DFT-r2SCAN run on olivine-type Mg2S4Sn finished: formation energy from the elements = -1.16 eV atom⁻¹